First-principles data

[TASK] NaLiB₂C₂ [P3̄m1, no. 164]: computed offset of the lowest direct gap above the band gap from the TASK meta-GGA = 0.63 eV
[TASK] MgZn₂O₃ [Cmc2₁, no. 36]: computed offset of the lowest direct gap above the band gap from the TASK meta-GGA = 0.00 eV
[TASK] Al4GeSe3S [P1]: computed offset of the lowest direct gap above the band gap from the TASK meta-GGA = 0.07 eV
[TASK] Sc₂SnO₄ [Pnma, no. 62]: computed offset of the lowest direct gap above the band gap from the TASK meta-GGA = 0.12 eV
[TASK] GaAl2Si2As3 [R3m]: computed offset of the lowest direct gap above the band gap from the TASK meta-GGA = 0.41 eV
[TASK] rock salt scandium nitride [Fm3̄m, no. 225]: computed offset of the lowest direct gap above the band gap from the TASK meta-GGA = 1.00 eV
[TASK] ZnGe₂F₆ [P3̄, no. 147]: computed offset of the lowest direct gap above the band gap from the TASK meta-GGA = 0.61 eV
[TASK] strontium scandate (SrSc₂O₄) [Cmcm, no. 63]: computed offset of the lowest direct gap above the band gap from the TASK meta-GGA = 0.08 eV
[TASK] BaAu₂O₄ [I4₁/a, no. 88]: computed offset of the lowest direct gap above the band gap from the TASK meta-GGA = 0.05 eV
[TASK] Sc₂TiO₅ [Cmcm, no. 63]: computed offset of the lowest direct gap above the band gap from the TASK meta-GGA = 0.11 eV
[TASK] (H₃O)₂TeCl₆ [R3̄, no. 148]: computed offset of the lowest direct gap above the band gap from the TASK meta-GGA = 0.20 eV
[TASK] NaCaMgSbSe [P3m1, no. 156]: computed offset of the lowest direct gap above the band gap from the TASK meta-GGA = 0.84 eV
[TASK] HgZnSiSe₄ [I4̄, no. 82]: computed offset of the lowest direct gap above the band gap from the TASK meta-GGA = 0.06 eV
[TASK] B3 aluminum phosphide: computed offset of the lowest direct gap above the band gap from the TASK meta-GGA = 2.30 eV
[TASK] Ca₂YAsSe₂ [Immm, no. 71]: computed offset of the lowest direct gap above the band gap from the TASK meta-GGA = 0.30 eV
[TASK] GaAl4Sb4As [I-4]: computed offset of the lowest direct gap above the band gap from the TASK meta-GGA = 0.47 eV
[TASK] K6NaMg7H8F13 [Cm]: computed offset of the lowest direct gap above the band gap from the TASK meta-GGA = 0.00 eV
[TASK] Li3MgGeP3 [C2221]: computed offset of the lowest direct gap above the band gap from the TASK meta-GGA = 0.09 eV
[TASK] Se₈S [C2, no. 5]: computed offset of the lowest direct gap above the band gap from the TASK meta-GGA = 0.17 eV
[TASK] NaAgTa₂O₆ [R3, no. 146]: computed offset of the lowest direct gap above the band gap from the TASK meta-GGA = 0.03 eV
[TASK] Y₂ZnGaSiAsO₂ [R3m, no. 160]: computed offset of the lowest direct gap above the band gap from the TASK meta-GGA = 0.44 eV
[TASK] Be₆As₂Se₃ [I4̄m2, no. 119]: computed offset of the lowest direct gap above the band gap from the TASK meta-GGA = 0.10 eV
[TASK] InGa₂Se₃S [Cc, no. 9]: computed offset of the lowest direct gap above the band gap from the TASK meta-GGA = 0.06 eV
[TASK] Cs₂AgGaBr₄Cl₂ [I4/mmm, no. 139]: computed offset of the lowest direct gap above the band gap from the TASK meta-GGA = 0.00 eV
[TASK] Ca₂HfSnN₄ [C2/m, no. 12]: computed offset of the lowest direct gap above the band gap from the TASK meta-GGA = 0.38 eV
[TASK] barium zinc germanate (BaZnGeO₄) [P6₃, no. 173]: computed offset of the lowest direct gap above the band gap from the TASK meta-GGA = 0.00 eV
[TASK] AgAlO2 [P63/mmc]: computed offset of the lowest direct gap above the band gap from the TASK meta-GGA = 1.09 eV
[TASK] monoclinic Ga2S3 [Cc]: computed offset of the lowest direct gap above the band gap from the TASK meta-GGA = 0.00 eV
[TASK] zinc blende ZnO: computed offset of the lowest direct gap above the band gap from the TASK meta-GGA = 0.00 eV
[TASK] AlSnF₅ [P2₁/c, no. 14]: computed offset of the lowest direct gap above the band gap from the TASK meta-GGA = 0.00 eV
[TASK] TiSnS3 [Pnma]: computed offset of the lowest direct gap above the band gap from the TASK meta-GGA = 0.04 eV
[TASK] Al₂GeO₅ [Pnma, no. 62]: computed offset of the lowest direct gap above the band gap from the TASK meta-GGA = 0.03 eV